Q: What does DFT-PBEsol give for CdSnZn2Te4 (I-4) (-1.5% uniaxial strain along [001])?
A: The energy relative to the unstrained structure is 0.364 meV/atom and the axial stress under uniaxial loading (tensile positive) is -0.230 GPa.

Q: What does PET-OMat-S (machine-learned potential) give for Ir6Zn3ZrAl2 (Immm, orthorhombic) (+0.75% isotropic strain within the (100) plane)?
A: The energy relative to the unstrained structure is 1.851 meV/atom and the mean in-plane normal stress in the tension-positive convention is 2.663 GPa.